Simulation summary

crystal; symmetry; case; functional; result
monoclinic LaV3O9; P21/m, No. 11; La diffusion via vacancies, ion charge: 3, path: the easiest; HSE06 on a learned potential's paths; Em 2.33 eV
orthorhombic Zr2CuSi4(010) surface; Cmcm, No. 63; terminated by Si over Zr; r2SCAN; work function Φ 4.10 eV